Computed values

According to PBE+D3(BJ), monoclinic ordered WS1.25Se0.75 in Pm, monoclinic (ordered, space group Pm, 35% unlike pairs) has an energy of formation of -0.79 eV/atom.
According to r2SCAN+D3(BJ), orthorhombic AlB5Sb6 in Amm2, orthorhombic (remark: doubtful: it includes the strain energy of another functional's geometry) has an energy of formation of 0.85 eV/atom.
According to SevenNet-0 (machine-learned potential), HfZrCN in R3m has an energy of formation of -1.41 eV/atom.
At the PBEsol level, triclinic GeN4OSeSi3 in P1, triclinic shows an energy of formation of -1.09 eV/atom.
According to PET-OMAD-S (machine-learned potential), monoclinic HfPtS4 in C2/m, monoclinic (remark: doubtful: it includes the strain energy of another functional's geometry) has an energy of formation of -0.92 eV/atom.
According to r2SCAN+D3(BJ)-ATM, orthorhombic ClHgPSr in Pmm2, orthorhombic has an energy of formation of -1.17 eV/atom.
According to PET-OMAD-S (machine-learned potential), tetragonal C2InScSn in P-4m2, tetragonal has an energy of formation of 0.80 eV/atom.
At the RPBE level, tetragonal HfO6Pb2Ru in P4mm, tetragonal (remark: doubtful: it includes the strain energy of another functional's geometry) shows an energy of formation of -1.71 eV/atom.
According to PBEsol+D3(BJ), rhombohedral AlAuO4Zn in R3m, rhombohedral (remark: doubtful: it includes the strain energy of another functional's geometry) has an energy of formation of -1.36 eV/atom.
At the r²SCAN level, hexagonal Be3Ga in P-6m2, hexagonal shows an energy of formation of 0.37 eV/atom.
According to PBE, tetragonal CoCu2Ni2 in I4/mmm, tetragonal has an energy of formation of 0.09 eV/atom.
At the PBE level, Ni3HgC in Pm-3m shows an energy of formation of 0.09 eV/atom.
According to LDA, trigonal ordered Mg0.25Zn0.75O in P3m1, trigonal has an energy of formation of -2.04 eV/atom.
At the r²SCAN level, SrFe2ZrO6 in R32 (remark: doubtful: it includes the strain energy of another functional's geometry) shows an energy of formation of -2.39 eV/atom.
According to SevenNet-0 (machine-learned potential), orthorhombic ordered PbSe0.5Te0.5 in Pmc21, orthorhombic has an energy of formation of -0.46 eV/atom.
At the PET-MAD-S 1.6 (machine-learned potential) level, rhombohedral ordered Sn0.5Ge0.2Si0.3 in R3m, rhombohedral shows an energy of formation of 0.12 eV/atom.
At the PBEsol level, tetragonal Al2O6SrZr in I-42m, tetragonal shows an energy of formation of -3.09 eV/atom.
According to r²SCAN, rhombohedral AlBi2O6Ru in R-3, rhombohedral (remark: doubtful: it includes the strain energy of another functional's geometry) has an energy of formation of -1.69 eV/atom.
According to PBEsol, trigonal FeLi2O2 in P-3m1, trigonal has an energy of formation of -1.49 eV/atom.
According to r2SCAN+rVV10, rhombohedral ordered PtSi0.25Ge0.75 in R3, rhombohedral (remark: doubtful: it includes the strain energy of another functional's geometry) has an energy of formation of -0.35 eV/atom.
According to MACE-MPA-0 (machine-learned potential), Sc3Y2N5 in Immm has an energy of formation of -1.82 eV/atom.
According to rev-vdW-DF2, Ge2Fe2O5 in P-3m1 has an energy of formation of -1.01 eV/atom.
At the SevenNet-l3i5 (machine-learned potential) level, rhombohedral CdMn2Ni4Si in R-3m, rhombohedral shows an energy of formation of -0.22 eV/atom.
According to MACE-MPA-0 (machine-learned potential), MgLu4Pd2Zn in R-3m has an energy of formation of -0.55 eV/atom.